DFT results

We ran B3LYP-D4/C-PCM on the intermediate in the aqueous oxidation of the Ga-P bond of GaCl2(H2O)-PH2 (a cluster model of GaP) by Br2 (3 further explicit waters, etchant at 1 mol/L, multistep oxidation; at this point: with the bond whole and no new group other than water on the metal after the oxidant has split) and found that its distance between the central Ga and the leaving P is 2.659 angstrom. When the first transition state in the aqueous cleavage of the Ga-P bond of GaCl2(H2O)-PH2 (a cluster model of GaP) by H3PO4 (3 further explicit waters, etchant at 1 mol/L, a path on which the metal first binds the new group; at this point: Ga-O forms) is calculated with B3LYP-D4/C-PCM, the distance between the central Ga and the leaving P is 2.326 angstrom, the absolute value of the imaginary frequency is 61 cm^-1, the length of the forming Ga–O bond is 2.462 angstrom and the entering group–reaction centre–leaving group angle is 80 deg. We ran B3LYP-D4/C-PCM on the first intermediate in the cleavage of the Ga–P bond of the GaP cluster model Ga(OH)₂(H₂O)-PH₂ by HF in aqueous solution (3 further explicit waters, etchant at 1 mol/L, a path on which the metal first binds the new group; at this point: with the bond whole and a new group other than water on the metal) and found that its distance between the central Ga and the leaving P is 2.327 angstrom, its new Ga–F bond length is 1.840 angstrom and its angle θ between the newly formed bond and the bond to the leaving group (LG) is 116 deg. When the intermediate in the aqueous cleavage of the Ga-P bond of Ga(OH)2(H2O)-PH2 (a cluster model of GaP) by acid hydrolysis with H3O⁺ (2 further explicit waters, etchant at 1 mol/L, hydrolysis; at this point: with the bond whole and no new group other than water on the metal) is calculated with B3LYP-D4/C-PCM (remark: a structure keeps a stray imaginary mode), the distance between the central Ga and the leaving P is 2.416 angstrom. We ran B3LYP-D4/C-PCM on the second transition state in the aqueous cleavage of the Ga-P bond of Ga(OH)2(H2O)-PH2 (a cluster model of GaP) by OH⁻ (6 further explicit waters, etchant at 1 mol/L, hydrolysis; at this point: H transfer) and found that its distance between the central Ga and the leaving P is 4.135 angstrom and its absolute value of the imaginary frequency is 990 cm^-1. We ran B3LYP-D4/C-PCM on the intermediate that forms as the OH⁻ ion splits the Ga–P bond of an aqueous Ga(OH)₂(H₂O)-PH₂ cluster used to model GaP (4 further explicit waters, etchant at 1 mol/L, hydrolysis; at this point: with the bond broken and no new group other than water on the metal) and found that its distance between the central Ga and the leaving P is 4.112 angstrom. When TS2 (Ga(OH)₂(H₂O)-PH₂ + HF, Ga–P cleavage, GaP cluster model, aq.) (6 further explicit waters, etchant at 1 mol/L, a path on which the metal first binds the new group; at this point: 2 H transfers) is calculated with B3LYP-D4/C-PCM, the distance between the central Ga and the leaving P is 2.354 angstrom and the absolute value of the imaginary frequency is 1083 cm^-1. We ran B3LYP-D4/C-PCM on the first intermediate in the cleavage of the Ga–P bond of the GaP cluster model GaCl₂(H₂O)-PH₂ by HCl in aqueous solution (3 further explicit waters, etchant at 1 mol/L, its parts already together, a path on which the metal first binds the new group; at this point: with the bond whole and no new group other than water on the metal) and found that its distance between the central Ga and the leaving P is 2.388 angstrom.